Simulation summary

BaFe$_{2}$TiO$_{6}$ (space group R3m); r2SCAN+U (remark: the magnetic order is undecided); largest site-resolved magnetic moment: 3.94 Bohr magnetons; magnetization: 0.25 T; lowest energy among non-FM spin configurations, referenced to FM: -197 meV per magnetic atom
Nb$_{2}$InSn (space group P2/m); DFT (r2SCAN); net spin moment: 0.0 μB/atom
Mg$_{2}$ZrAu (space group P-3); DFT (r2SCAN); density ρ: 6.83 g cm⁻³; formation energy with respect to competing phases: 21 meV atom⁻¹; E$_{coh}$: 3.53 eV/atom; N(E$_{F}$): 0.48 per eV per atom
CaIrO$_{3}$F (space group Pbcn); DFT (r2SCAN); largest site-resolved magnetic moment: 0.57 Bohr magnetons; magnetization: 0.00 T; lowest energy among non-FM spin configurations, referenced to FM: -90 meV per magnetic atom
TaSiN3 (space group C2/m); DFT (r2SCAN); heat of formation: -1.1 eV/atom
Cr$_{2}$ZnC (space group P6$_{3}$/mmc), double counting: fixed, bands: pbesol, kelvin: 600; PBEsol+DMFT at 600 K with a fixed double counting, paramagnetic; DMFT-calculated electronic gap of the paramagnet: 0.0 eV; m*/m$_{DFT}$ from DMFT: 1.50; linear specific-heat coefficient γ (DMFT, per f.u.): 16.7 mJ/(mol K²); largest long-lived local moment along one axis in paramagnetic DMFT: 0.50 Bohr magnetons; largest instantaneous local magnetic moment along one axis from DMFT: 2.05 Bohr magnetons
Li2Ti2Te3 (space group P63/mmc), double counting: fixed, bands: r2scan, kelvin: 600; r2SCAN+DMFT at 600 K with a fixed double counting; relative DMFT spectral weight of the magnetic ions at the poorer gap edge (taken as 0 for no gap or a gap set by a wide band): 0.00 %
Sc$_{2}$TiAl (space group Fm-3m); DFT (r2SCAN); average volume per atom: 21 Å³/atom
Ac$_{4}$Mn$_{3}$PdO$_{12}$ (space group R-3); r2SCAN+U; largest site-resolved magnetic moment: 3.70 Bohr magnetons; magnetization: 0.00 T; lowest energy among non-FM spin configurations, referenced to FM: -26 meV per magnetic atom
Mn$_{2}$Pd (space group Immm); DFT (r2SCAN); calculated E$_{gap}$: 0.0 eV
Cr2RuS5 (space group P-1); r2SCAN+rVV10; formation energy with respect to competing phases: 56 meV atom⁻¹
Mo$_{4}$Si (space group R-3c); DFT (r2SCAN); heat of formation: -0.2 eV/atom
1T-TiSe2 (space group P-3m1); r2SCAN+rVV10; density ρ: 5.17 g cm⁻³; E$_{coh}$: 4.74 eV/atom; N(E$_{F}$): 0.177 per eV per atom [experiment: density = 5.26 g/cm³ (hexagonal), cohesive energy = 4.49 eV per atom (heats of formation)]
Si$_{2}$CO$_{6}$ (space group Ima2); r2SCAN+rVV10; calculated E$_{gap}$: 6.3 eV
FeRhO$_{2}$(SO$_{4}$) (space group P2$_{1}$/c); r2SCAN+U+rVV10; average volume per atom: 11 Å³/atom
Ba$_{3}$V$_{4}$Ag$_{3}$ (space group Cmmm); DFT (r2SCAN); density ρ: 5.74 g cm⁻³; formation energy with respect to competing phases: 332 meV atom⁻¹; E$_{coh}$: 3.17 eV/atom; N(E$_{F}$): 0.68 per eV per atom
CrIrPt$_{2}$ (space group P4/mmm); DFT (r2SCAN); density ρ: 18.27 g cm⁻³; E$_{coh}$: 5.74 eV/atom; N(E$_{F}$): 1.055 per eV per atom
SrCaAu$_{2}$As$_{2}$(10-12) surface (space group P-62m); r2SCAN+rVV10; specific surface energy: 0.9 J m⁻²
TiCo3B2 (space group P6/mmm); DFT (r2SCAN) (remark: the magnetic order is undecided); net spin moment: 0.0 μB/atom
Mg$_{3}$MoN$_{4}$(201) surface (space group C2/m); DFT (r2SCAN); ionization potential: 4.0 eV
ZnAl$_{2}$Se$_{4}$ (space group P-42c); diffusion Monte Carlo on cohesion (with LDA's fixed nodes); atomisation energy per atom calculated with diffusion QMC: 3.52 eV/atom
Cs$_{2}$RbNbSe$_{4}$ (space group Cmc2$_{1}$); HSEsol; calculated E$_{gap}$: 2.8 eV
LiYTeS (space group P3m1); r2SCAN+rVV10; calculated E$_{gap}$: 1.2 eV
Co$_{2}$PdTe$_{2}$ (space group I4/mmm), double counting: fixed, bands: r2scan, kelvin: 600; r2SCAN+DMFT at 600 K with a fixed double counting, paramagnetic; DMFT-calculated electronic gap of the paramagnet: 0.0 eV; largest long-lived local moment along one axis in paramagnetic DMFT: 0.74 Bohr magnetons; largest instantaneous local magnetic moment along one axis from DMFT: 1.55 Bohr magnetons